[r²SCAN + Landauer transport] C_i at the asymmetric Σ27 GB of fcc Ir, (1 -4 1)/(-11 -4 5), θ = 35.4°, site ranked 47 of 148 from the most stable by a learned potential, 1.06 solute atoms per nm² (remark: this method missed its lab check on pure metals' clean boundaries): additional specific resistance due to the solute = 0.059 fΩ m², AR = 0.681 fΩ m², average electron reflection coefficient, incident from the (1 -4 1) grain = 58.5 %, average electron reflection coefficient, incident from the (-11 -4 5) grain = 57.7 %, G/A (Landauer) = 0.8531 ×10¹⁵ S/m²
[LAK + Landauer transport] Cu at the Σ3 (111)[1-10] symmetric tilt grain boundary in bcc W, interstitial, 1.44 solute atoms per nm² (remark: the same calculation in r2SCAN missed its lab check on pure metals' clean boundaries; may not be converged): additional specific resistance due to the solute = -0.15 fΩ m², AR = 1.53 fΩ m², electron reflection coefficient R (mean) = 53.0 %, G/A (Landauer) = 0.3464 ×10¹⁵ S/m²